crystal; symmetry; method; formation enthalpy [eV/atom]
Mg2BeHgZn2TeS5; P1, #1; r2SCAN; -1.0